First-principles data

DFT (r2SCAN) run on NbV2Si (space group Cmcm) finished: states at the Fermi level = 0.57 per eV per atom
DFT (r2SCAN) run on Y2Pd2Al (space group Immm) finished: width of hyperbolic range = 0.00 eV, mean interband ε2 from 800 to 2500 nm = 35
r²SCAN + spin-orbit coupling run on La2ZnPdO6 (space group P2_1/c) finished: valence spin splitting = 0.00 meV, valence spin splitting coefficient α = 0.00 eV Å, conduction spin splitting = 0.00 meV, conduction spin splitting coefficient α = 0.00 eV Å
r²SCAN+U run on Ba4ZrV3O12 (space group C2) finished: shear modulus = 60.2 GPa, Young's modulus = 155 GPa, Poisson ratio = 0.29, density = 5.94 g/cm³, hydrostatic bulk modulus = 122 GPa, universal anisotropy index = 0.35
hybrid DFT (HSE06) run on C14H18Cl2N2PdS2 (space group P2_1/c) finished: theoretical least direct gap = 2.70 eV, theoretical band gap with spin-orbit coupling = 2.63 eV
DFT (r2SCAN) run on La2RuZn (space group P2_1/m) finished: volume = 25.4 Å³/atom
DFT (r2SCAN) run on MgTiCu2 (space group P4/mmm) finished: states at the Fermi level = 0.52 per eV per atom
DFT (r2SCAN) run on Ir2ZnGa2 (space group P4/mbm) finished: interband ε2 (3 eV) = 8.2, interband ε2 (5 eV) = 9.6
r²SCAN+rVV10 run on Ag(NH3)2F·2NH3 (space group Pnna) finished: mean Bader basin volume (Ag) = 26.8 Å³, mean Bader basin volume (N) = 17.0 Å³, mean Bader basin volume (H) = 3.2 Å³, mean Bader basin volume (F) = 14.8 Å³
DFT (r2SCAN) run on Ta4Co5Sb5 (space group I-4) finished: field gradient Vzz (Ta) = -2.67 ×10²¹ V/m², field gradient's asymmetry (Ta) = 0.55, quadrupole coupling size (Ta) = 205 MHz, highest NQR line (Ta) = 42.5 MHz
DFT (r2SCAN) run on Ac2CrO6 (space group C2/c) finished: electrons per atom (filled shells, O 2p) = 4.7, band centre from the valence band top (filled shells, O 2p) = -2.31 eV
hybrid DFT (HSE06) run on cubic BaBiO3 (space group Fm-3m) finished: theoretical least direct gap = 1.69 eV, theoretical band gap with spin-orbit coupling = 0.26 eV, theoretical least direct gap with spin-orbit coupling = 1.63 eV